crystal; space group; system; functional; remark; result
ZrMo₂N₃; P4/nmm; -; mBEEF; -; formation enthalpy -0.67 eV atom⁻¹
Au₃Pt; I4/mmm; -; PBEsol; -; volume 16.5 Å^3/atom
Ta₂ZrMoP₄; Pmm2; -; rev-vdW-DF2; -; electronic density of states near the Fermi level (within about 0.2 eV) 0.276 states/eV per atom
NaCaLuH₆; P6̄; -; PBEsol; -; θD from elastic constants 455.3 K
CsH₂I; Pmmn; -; SevenNet-l3i5+D3(BJ) (machine-learned potential); without LO-TO splitting; maximum zone-center phonon frequency (no LO-TO splitting) 4340 1/cm
Rh₄Ni; C2/m; -; r2SCAN; -; total magnetic moment per atom 0.24 μB per atom
SnSi₇Ge₂; Cm; -; r2SCAN; -; "harmonic mean of the directional hole effective masses 0.197 m0; largest normal-mode wavenumber at the simulation cell's Brillouin-zone center 492.1 1/cm; ΔE_mix vs. Imm2 SnGe₉ and Imm2 SnSi₉ 9.053 meV per atom"
Sc2AlN3; I4/mmm; at 4.5 GPa; r2SCAN; -; min. optical phonon freq. at Γ (imag. as negative) 95.74 1/cm
HfZr₃B₄; Cm; -; r2SCAN+SOC; doubtful: it includes the strain energy of another functional's geometry; formation enthalpy -0.74 eV atom⁻¹
LiZrRhPb; F4̄3m; -; BEEF-vdW; -; "Voigt–Reuss–Hill shear modulus 49.96 GPa; Hill Young's modulus EH 130.0 GPa; elastic tensor component C11 151.6 GPa; elastic tensor component C12 87.24 GPa; elastic tensor component C44 67.06 GPa"
MgIn2GeN4; I-42m; -; r2SCAN+D3(BJ)-ATM; -; CBM effective mass 0.14 m0
MgIn₃; I4/mmm; -; r2SCAN; -; formation enthalpy -0.06 eV atom⁻¹